## monoclinic HfO2 [P21/c], Ta on Hf's site next to interstitial H, charge +1, spin 1/2, about C1 symmetry, nucleus: Hf with 7 O at 2.04 to 2.24 Å, 3.41 Å from the atom with the most spin
DD-PBE0 on HSE06 geometries results
remark: hardly checked against measurements for such a metal; this charge is never the stable one; the isotropic part lacks core polarization
isotropic hyperfine coupling constant of ¹⁷⁷Hf: 8.84 MHz
axial part (A∥ − A_iso)/2 of the ¹⁷⁷Hf hyperfine tensor: -0.21 MHz